Calculated properties

According to DFT-r2SCAN, Al$_3$InN$_2$As$_2$ (space group Cm) has an average distance from the N site to its 4 nearest neighbors of 2.109 angstrom.